Calculated properties

CaLa4Ga5 in P4/mmm; DFT (r2SCAN); K0: 52 GPa
BaNi3V2O8(OH)2 in No. 166; r2SCAN+U (remark: Some of its fitted couplings may be false, so none of these values can be relied on); mean Ni spin moment together with the spin it induces in its surroundings: 2 μB
Ca2Au4Ga3Sb in No. 115; DFT (r2SCAN); volume per atom: 21.5 Å³/atom
Tl6PbCl8 in R-3; r2SCAN+rVV10; zz component of the Tl electric-field-gradient tensor in its principal axis system: 3.29 ×10²¹ V/m²; EFG asymmetry parameter η at the Tl site: 0.74; zz component of the Pb electric-field-gradient tensor in its principal axis system: 2.10 ×10²¹ V/m²; EFG asymmetry parameter η at the Pb site: 0.00
ZrPd2P2 in No. 164; DFT (r2SCAN); imaginary part of the dielectric constant due to interband transitions at 3 eV: 13; imaginary part of the dielectric constant due to interband transitions at 5 eV: 7.2
BaNiAuP in No. 129; DFT (r2SCAN); ΔEf: -0.80 eV/atom
TlSc3(BO3)4 in No. 155; DFT (r2SCAN); average Bader volume of Tl: 16.7 Å3; average Bader volume of Sc: 8.4 Å3; average Bader volume of B: 1.5 Å3; average Bader volume of O: 14.0 Å3
Li2MnCl4 in No. 74; r2SCAN+U; zz component of the Mn electric-field-gradient tensor in its principal axis system: -2.15 ×10²¹ V/m²; EFG asymmetry parameter η at the Mn site: 0.23; magnitude of e²qQ/h at the Mn site: 17.1 MHz; maximum manganese nuclear quadrupole resonance (NQR) frequency: 5.09 MHz
SrIr2Sn2 in I4/mmm; DFT (r2SCAN); iridium 5d occupation number per atom: 8.2; barycentre of the filled part of the Ir 5d band referenced to the Fermi energy: -2.68 eV; tin 5s occupation number per atom: 1.5; barycentre of the filled part of the Sn 5s band referenced to the Fermi energy: -8.15 eV; tin 5p occupation number per atom: 3.0; barycentre of the filled part of the Sn 5p band referenced to the Fermi energy: -3.53 eV
Tl3Bi2ScS6 in No. 12; r2SCAN+rVV10; avg. Bader charge (Tl): 0.61 e; avg. Bader charge (Bi): 1.37 e; avg. Bader charge (Sc): 1.87 e; avg. Bader charge (S): -1.07 e
YAuZnIn in No. 216; DFT (r2SCAN); average Bader volume of Y: 15.2 Å3; average Bader volume of Au: 26.1 Å3; average Bader volume of Zn: 19.0 Å3; average Bader volume of In: 21.1 Å3
MgAsSe3 in R-3; r2SCAN+rVV10; elastic stiffness constant C15: 3.3 GPa